First-principles data

1T-HfS2 (space group P-3m1), +1% biaxial strain in the (0001) plane by PBE+D3(BJ) -> V/N 22 Å³/atom
Ga3NP2 (space group Cc, No. 9), -1.6% uniaxial strain along [010] by PBE -> V/N 17 Å³/atom
ClCuGaP (space group I2_12_12_1, No. 24), -1% biaxial strain in the (100) plane by PBEsol -> V/N 20 Å³/atom
wurtzite beryllium selenide by MACE-MPA-0+D3(BJ) (machine-learned potential) -> V/N 17 Å³/atom
Hf2TiCN2 (space group Imm2) by PW91 -> V/N 11 Å³/atom
Ba3O7Ru2 (space group I4/mmm, No. 139) by MACE-MPA-0 (machine-learned potential) -> V/N 15 Å³/atom
Sc2NF2Br (space group P-6m2) by PET-MAD-S 1.6 (machine-learned potential) -> V/N 15 Å³/atom
GeNi2Si (space group P2_1, No. 4) by PET-MAD-S 1.6 (machine-learned potential) (remark: doubtful: it relaxed to a cell whose proportions differ from the given one's by over 8%) -> V/N 12 Å³/atom